Simulation summary

CaS₄Zn₃ [Amm2]; r2SCAN+D3(BJ); electron band mass 0.20 m_e
I₄InKRb₂ [P2/m]; r²SCAN (remark: doubtful); electron band mass 0.54 m_e
I₂O₄Pb₃Se [Amm2]; r²SCAN (remark: doubtful: two programs disagree under PBEsol); electron band mass 0.52 m_e
Cs₂I₄S [I4/mmm]; r²SCAN; electron band mass 0.63 m_e
GaHKP [P3m1]; r2SCAN+D4; electron band mass 0.17 m_e
CsNaS [R-3m]; GGA-PBEsol; electron band mass 0.32 m_e
CsF₆LiPd [P312]; HSE; electron band mass 4.48 m_e
Al₄InP₃Sb₂ [R3m]; r²SCAN; electron band mass 0.38 m_e
AlGaO₈Sb₂ [P2]; r²SCAN; electron band mass 0.27 m_e
K2CsSbO4 [I-4]; r2SCAN+D3(BJ); electron band mass 0.48 m_e
Ag₅Ba₂SSe₅Y [Cm]; BEEF-vdW; electron band mass 0.24 m_e
AgAl₂CuSe₄ [I-42m]; r²SCAN; electron band mass 0.16 m_e